DFT results

Formula; Case; Theory; Remark; Quadrupole coupling C_Q of ⁶⁷Zn [MHz]
amorphous InGaZnO4 (cooled at 3 K/ps); Zn atom (bonded to 4 O at 1.86 to 2.12 Å), defect-free, quenched sample 1; HSE06 on r²SCAN geometries; "such values missed their lab check; a learned potential made the glass"; 33.2